{"formula": "AuNiSb", "sg": "No. 216", "case": "(110) slab, 10.6 Å film", "xc": "r2SCAN+rVV10", "specific surface energy [J/m2]": 1.19}
{"formula": "Sr2Ca2Zn3", "sg": "R-3m", "case": "(10-11) surface, 8.9 Å film", "xc": "r2SCAN", "specific surface energy [J/m2]": 0.64}
{"formula": "TiV3", "sg": "No. 63", "case": "(110) slab, 9.9 Å film", "xc": "HSE06", "remark": "doubtful: it includes the strain energy of another functional's geometry", "specific surface energy [J/m2]": 2.30}
{"formula": "KClF2", "sg": "No. 166", "case": "(11-20) slab, 10.8 Å film", "xc": "HSE06", "specific surface energy [J/m2]": 0.15}
{"formula": "Ba2Al", "sg": "No. 189", "case": "(10-10) slab, 22.7 Å film", "xc": "HSE06", "remark": "doubtful: it includes the strain energy of another functional's geometry", "specific surface energy [J/m2]": 0.35}
{"formula": "MgZn2S2Se", "sg": "Imm2", "case": "(010) surface, 11.8 Å film", "xc": "LDA", "remark": "doubtful: it includes the strain energy of another functional's geometry", "specific surface energy [J/m2]": 0.60}
{"formula": "Cu3Au-type TaIr3", "case": "(311) slab, 7.0 Å film", "xc": "PBEsol", "specific surface energy [J/m2]": 3.73}
{"formula": "ScIrSn", "sg": "P-62m", "case": "(10-10) surface, 13.0 Å film", "xc": "r2SCAN", "specific surface energy [J/m2]": 1.59}
{"formula": "ScHf4Rh5", "sg": "No. 123", "case": "(110) slab, 6.9 Å film", "xc": "PET-OMat-S (machine-learned potential)", "specific surface energy [J/m2]": 1.41}
{"formula": "MgY2F8", "sg": "No. 12", "case": "(001) slab, 12.9 Å film", "xc": "SevenNet-l3i5+D3(BJ) (machine-learned potential)", "specific surface energy [J/m2]": 0.80}
{"formula": "Pb4GeTe5", "sg": "No. 79", "case": "(110) slab, 21.3 Å film", "xc": "PBEsol", "specific surface energy [J/m2]": 0.31}
{"formula": "Mg3Y3CuZn2", "sg": "No. 189", "case": "(10-10) slab, 6.4 Å film", "xc": "PET-OMat-S (machine-learned potential)", "specific surface energy [J/m2]": 1.06}
{"formula": "PrCo2Si2", "sg": "No. 139", "case": "(100) slab, 3.9 Å film", "xc": "MS-PBEl", "remark": "doubtful: it includes the strain energy of another functional's geometry", "specific surface energy [J/m2]": 1.94}
{"formula": "CdZn4Se4Te", "sg": "No. 160", "case": "(11-20) slab, 4.1 Å film", "xc": "PET-MAD-S 1.6 (machine-learned potential)", "specific surface energy [J/m2]": 0.28}
{"formula": "Bi3AsTe3", "sg": "No. 11", "case": "(010) slab, 8.6 Å film", "xc": "LDA", "remark": "doubtful: it includes the strain energy of another functional's geometry", "specific surface energy [J/m2]": 0.36}
{"formula": "Au2Ga2Sn", "sg": "No. 194", "case": "(0001) slab, 12.8 Å film", "xc": "OFR2", "specific surface energy [J/m2]": 0.85}
{"formula": "AlSb", "sg": "No. 136", "case": "(100) slab, 18.7 Å film", "xc": "BLYP", "remark": "doubtful: it includes the strain energy of another functional's geometry", "specific surface energy [J/m2]": 0.47}
{"formula": "Co5PdNi6", "sg": "No. 65", "case": "(010) slab, 5.2 Å film", "xc": "EAM (force field)", "specific surface energy [J/m2]": 1.98}
{"formula": "ordered AlP0.5As0.5", "sg": "No. 166", "case": "(11-20) slab, 7.2 Å film", "xc": "LDA", "remark": "doubtful: it includes the strain energy of another functional's geometry", "specific surface energy [J/m2]": 0.92}
{"formula": "Ni6Ge2Si", "sg": "No. 189", "case": "(10-10) slab, 22.2 Å film", "xc": "HSE12s", "remark": "doubtful: it includes the strain energy of another functional's geometry", "specific surface energy [J/m2]": 1.98}
{"formula": "MnPt2Cu6", "sg": "C2/m", "case": "(001) surface, 11.1 Å film", "xc": "HSEsol", "remark": "not the ground state; doubtful: it includes the strain energy of another functional's geometry", "specific surface energy [J/m2]": 1.72}
{"formula": "CaRuAsF", "sg": "P4/nmm", "case": "(100) surface, 6.0 Å film", "xc": "PET-MAD-S 1.6 (machine-learned potential)", "specific surface energy [J/m2]": 1.38}
{"formula": "Pt3Pd2Zn4", "sg": "No. 164", "case": "(10-11) slab, 10.1 Å film", "xc": "PET-OMat-S (machine-learned potential)", "specific surface energy [J/m2]": 1.26}
{"formula": "BaSn2O3", "sg": "No. 74", "case": "(001) slab, 5.1 Å film", "xc": "LAK", "remark": "doubtful: it includes the strain energy of another functional's geometry", "specific surface energy [J/m2]": 0.29}
{"formula": "Y3Se2", "sg": "R-3c", "case": "(10-11) surface, 8.5 Å film", "xc": "r2SCAN", "specific surface energy [J/m2]": 0.89}
{"formula": "Ge3SSeTe", "sg": "Cm", "case": "(010) surface, 7.9 Å film", "xc": "r2SCAN", "remark": "doubtful: it includes the strain energy of another functional's geometry", "specific surface energy [J/m2]": 0.16}
{"formula": "CsVSSe2", "sg": "P-1", "case": "(010) surface, 13.1 Å film", "xc": "PBEsol", "specific surface energy [J/m2]": 0.29}
{"formula": "Hf3IrAl3Si2", "sg": "P-62m", "case": "(10-10) surface, 22.7 Å film", "xc": "HSE06", "remark": "doubtful: it includes the strain energy of another functional's geometry", "specific surface energy [J/m2]": 1.53}
{"formula": "rock-salt TmAs", "sg": "Fm-3m", "case": "(110) surface, 6.1 Å film", "xc": "MACE-MPA-0 (machine-learned potential)", "specific surface energy [J/m2]": 1.47}
{"formula": "TiSiSb", "sg": "No. 129", "case": "(100) slab, 5.4 Å film", "xc": "HSE06", "remark": "doubtful: it includes the strain energy of another functional's geometry", "specific surface energy [J/m2]": 1.64}
{"formula": "AuAg", "sg": "P-6m2", "case": "(11-20) surface, 5.7 Å film", "xc": "r2SCAN+rVV10", "remark": "doubtful: it includes the strain energy of another functional's geometry", "specific surface energy [J/m2]": 1.31}
{"formula": "HfMn4P2", "sg": "P42/mnm", "case": "(001) surface, 9.0 Å film", "xc": "r2SCAN", "specific surface energy [J/m2]": 2.90}